Calculated properties

r²SCAN gives Y2HfAs3 (P-3m1) a shortest Hf–As distance of 2.75 Å and a shortest Y–As distance of 2.86 Å.
r2SCAN+U gives CoFeSbO6 (P-31c) a Pugh's ductility index (B/G) of 1.98, a longitudinal wave velocity of 7.41 km s⁻¹, a transverse speed of sound of 4.07 km s⁻¹, an average speed of sound of 4.54 km s⁻¹, a Debye temperature of 622 K and a minimum lattice thermal conductivity κ_min of 1.8 W/mK.
r²SCAN predicts that AuGa (Pnma) has a stiffness coefficient c11 of 124 GPa, a stiffness coefficient c12 of 93.2 GPa, a stiffness coefficient c13 of 89.0 GPa, a stiffness coefficient c22 of 102 GPa, a stiffness coefficient c23 of 92.0 GPa and a stiffness coefficient c33 of 147 GPa.
r²SCAN gives Ga2Sn (Fd-3m) a N(E_F) with SOC of 0.44 per eV per atom.
r2SCAN+U gives SrFeO2Br (C2/m) an energy above the ground-state hull of 19 meV per atom and a crystallographic density D_x of 4.43 g cm⁻³.
r2SCAN+rVV10 gives AuScSnTe3 (P2_1/m) a Sn 5p orbital occupancy per atom of 1.8, a Te 5s orbital occupancy per atom of 1.8, an occupied Te 5s band centre relative to the VBM of -11.51 eV, a Te 5p orbital occupancy per atom of 4.5 and an occupied Te 5p band centre relative to the VBM of -2.92 eV.
HSE06 gives K6Au2HgO (C2/m) a calculated E_gap of 0.00 eV.
r²SCAN gives Ba3BiRh2O9 (P-3m1) a total magnetic moment per atom of 0.20 μ_B/atom.